rhombohedral BaTiF6(11-20)/tetragonal AlGaAs2(100) [zincblende (110)] junction
functional: r2SCAN+rVV10
work of separation per unit area: 0.25 J m-2
shortest interfacial contact distance: 1.83 Å
dipole-induced potential shift at the interface: -0.69 eV

NiZn/4H-SiC(000-1)
functional: r2SCAN
interfacial energy γ: 1.32 J m-2

Ta3Sn/GaP(100)
functional: r2SCAN with HSE06 band edges
remark: this method failed its lab check
φBn: 0.99 eV
φBp: 1.25 eV

MgxZn1−xO (x = 0.25)/ZnO heterojunction grown on Mg0.25Zn0.75O(0001)
functional: HSE06 + spin-orbit coupling
remark: this method failed a lab check: barrier for holes
valence band discontinuity ΔEv (positive if higher in Mg0.25Zn0.75O): -0.203 eV

PtSi(110)//Si0.5Ge0.5(111) interface, N on Ge/Si site, 1.25×10¹⁴ per cm²
functional: HSE06
remark: another sort of site lies lower; an idealized interface; the same calculation in r2SCAN failed its lab check
energy at the Ge site in bulk Si0.5Ge0.5 relative to the main interface site: 2.49 eV
E(Ge site, Si0.5Ge0.5 atomic layer 3) − E(main interface site): 1.77 eV
total energy with the impurity replacing Si in the first atomic layer of PtSi minus that with it at the main interface site: 0.00 eV
ΔE (interface interstitial minus main interface site): -1.03 eV
energy at the Si site in bulk PtSi relative to the main interface site: 3.88 eV

RhGa/6H-SiC(000-1)
functional: r2SCAN with HSE06 band edges
remark: this method failed its lab check
φBn: 1.46 eV
φBp: 1.45 eV

orthorhombic CaNb2O6(010) on rhombohedral ZnPtF6(01-12)
functional: r2SCAN+rVV10 with HSE06 band edges
valence band discontinuity ΔEv (positive if higher in CaNb2O6): 0.20 eV
conduction band discontinuity ΔEc (positive if higher in CaNb2O6): 1.22 eV

a-Si0.7Zr0.3O1.45N0.36/InP insulator-semiconductor interface
functional: r2SCAN with hybrid band edges
remark: a learned potential made the glass; this method failed its lab check
conduction band discontinuity (Si0.7Zr0.3O1.45N0.36 relative to InP): 3.283 eV
valence band discontinuity (barrier for holes): 1.877 eV

a-Y2Zr2O7/1L-WSe2 insulator-semiconductor interface
functional: r2SCAN
remark: a learned potential made the glass; this method failed its lab check
mass density of the insulator: 5.109 g/cm^3
insulator's high-frequency relative permittivity ε∞: 4.062

Ge replacing Ga or In at the interface of In0.5Ga0.5As grown on InP(001), 1.43×10¹⁴ per cm²
functional: HSE06
energy at the In site in bulk InP relative to the main interface site: 0.19 eV
energy change on moving the impurity from the main interface site to the In site in the second atomic layer of In0.5Ga0.5As: 0.00 eV
energy change on moving the impurity from the main interface site to the Ga site in the second atomic layer of In0.5Ga0.5As: 0.04 eV
energy at the In site in bulk In0.5Ga0.5As relative to the main interface site: -0.02 eV

F-43m CdTe(110) on P-4m2 CdZnTe2(100) [zincblende (110)]
functional: r2SCAN+rVV10
work of separation per unit interface area: 0.79 J m-2
shortest interfacial contact distance: 2.64 Å
dipole-induced energy shift at the interface: -0.11 eV

a-B0.6Si0.4O1.7/1L-MoS2 insulator-semiconductor interface
functional: dielectric-dependent PBE0
remark: a learned potential made the glass; this method failed its lab check
computed gate dielectric bandgap: 10.489 eV

Sc2Pt/O-terminated diamond(100)
functional: r2SCAN with HSE06 band edges
remark: this method failed its lab check
φBn: 3.15 eV
φBp: 2.14 eV

rhombohedral Ga2O3(01-12) on orthorhombic LaGaO3(110)
functional: r2SCAN+rVV10 with HSE06 band edges
valence band discontinuity ΔEv (positive if higher in Ga2O3): -0.21 eV
conduction band discontinuity ΔEc (positive if higher in Ga2O3): -1.08 eV

Si0.21875Ge0.71875Sn0.0625/Ge on Ge(001)
functional: HSE06 + spin-orbit coupling
conduction band discontinuity ΔEc (positive if higher in Ge): -0.051 eV
valence band discontinuity ΔEv (positive if higher in Si0.21875Ge0.71875Sn0.0625): -0.088 eV
computed energy gap of Si0.21875Ge0.71875Sn0.0625: 0.854 eV
computed energy gap of Ge: 0.716 eV

hexagonal Ti2GaN(0001)/orthorhombic Cu3Ge(100) junction
functional: r2SCAN+rVV10
work of separation per unit area: 4.11 J m-2
shortest interfacial contact distance: 2.50 Å
contact potential difference Φ(Ti2GaN) − Φ(Cu3Ge): -0.03 eV